Calculated properties

1. PtAlSi (F-43m): PET-MAD-S 1.6 (machine-learned potential) min. optical phonon freq. at Γ (imag. as negative) 230.7 cm^-1
2. Os4Si3Ge (R3), on the lattice of V4Si3Ge: r2SCAN min. optical phonon freq. at Γ (imag. as negative) 123.6 cm^-1
3. PtAuAl₂ (Fm-3m): EAM (force field) min. optical phonon freq. at Γ (imag. as negative) 77.40 cm^-1
4. ordered CuAl₀.₅Ga₁.₅O₄ (R-3m): MACE-MPA-0 (machine-learned potential) min. optical phonon freq. at Γ (imag. as negative) 112.9 cm^-1